Task: estimate the PBEsol ΔSCF on r²SCAN+rVV10 geometries result for a Hf atom (in Cl2HHfO; bonded to O and 2 Cl, and to 3 O of the surface) of the adsorbed product of the step O-HfCl3* + H2O → O-HfCl2(OH)* + HCl (earlier: HfCl4 binds at O-H and loses Cl as HCl) on hydroxylated (-111) surface of monoclinic HfO2 with 2.3 terminal and 2.3 bridging OH groups per nm² (adsorbed at a surface density of 0.76 × 10¹⁴ per cm²) (remark: its lab check passed, but had no case like this; the product may have lower forms; less sure for a transition metal in a compound).
Answer: Hf 4f7/2 core-level shift with respect to the substrate line 0.48 eV